HSE06 on r2SCAN+rVV10 geometries gives a free-standing (001) film of 3 cation layers cut from tetragonal (P42/nmc) HfO2 (indexed on a 3.6 × 3.6 × 5.2 Å cell, bare, held to its symmetry) (remark: not checked against measurements; keeps its phase only while its symmetry is held; the k-mesh can miss a band edge) an ionization energy averaged over both surfaces of 8.42 eV, an Eea averaged over the two sides of 2.97 eV and a calculated bandgap energy (counting any surface states) of 5.45 eV.

r2SCAN+rVV10 gives a freestanding ZrO2 membrane with (010) faces and 6 cation layers, derived from the monoclinic P21/c polymorph (biaxially strained by +1.5%, no adsorbates) (remark: the same calculation in HSE06 missed its lab check; the k-mesh can miss a band edge) an ionization energy from the bulk VBM averaged over both surfaces of 8.04 eV.

HSE06 on r2SCAN+rVV10 geometries predicts that a freestanding Hf0.5Zr0.5O2 membrane with (010) faces and 4 cation layers, derived from the polar oIII polymorph (Pca2_1) (P ∥ c, alternating Hf/Zr planes, unpassivated) (remark: not checked against measurements; the k-mesh can miss a band edge) has an ionization energy averaged over both surfaces of 8.12 eV, an Eea averaged over the two sides of 2.88 eV and a calculated bandgap energy (counting any surface states) of 5.24 eV.

r2SCAN+rVV10 predicts that a free-standing (101) film of 6 cation layers cut from rutile (P42/mnm) TiO2 (2×1 cell, with 1 H2O taken up on each face per 50 Å² cell) (remark: not checked against measurements; sensitive to the arrangement of H; the k-mesh can miss a band edge) has an ionization energy averaged over both surfaces of 6.54 eV, an Eea averaged over the two sides of 4.08 eV and a calculated bandgap energy (counting any surface states) of 2.45 eV.

HSE06 on r2SCAN+rVV10 geometries gives a free-standing rock-salt (Fm-3m) MgO(100) slab with 8 cation layers (biaxially strained by -2%, no adsorbates) (remark: this method missed its lab check; the k-mesh can miss a band edge) an ionization energy from the bulk VBM averaged over both surfaces of 6.00 eV.

r2SCAN+rVV10 predicts that a free-standing (100) film of 5 cation layers cut from rock salt (Fm-3m) ZnO (bare) (remark: not checked against measurements; the k-mesh can miss a band edge) has an ionization energy averaged over both surfaces of 5.25 eV, an Eea averaged over the two sides of 3.89 eV and a calculated bandgap energy (counting any surface states) of 1.36 eV.

one-shot HSE06 on r2SCAN+rVV10 orbitals and geometries predicts that the 10-cation-layer free-standing (11-20) slab of hexagonal wurtzite AlN (P63mc) (biaxially strained by +2%, no adsorbates) (remark: not checked against measurements; the k-mesh can miss a band edge) has an ionization energy averaged over both surfaces of 6.58 eV, an Eea averaged over the two sides of 2.31 eV and a calculated bandgap energy (counting any surface states) of 4.27 eV.

r2SCAN+rVV10 predicts that a free-standing (0001) film of 10 cation layers cut from layered hexagonal (P63/mmc) GaN (indexed with a = 3.3 Å, b = 3.3 Å, c = 4.7 Å, no adsorbates) (remark: the same calculation in HSE06 missed its lab check; the k-mesh can miss a band edge) has an ionization energy from the bulk VBM averaged over both surfaces of 5.01 eV.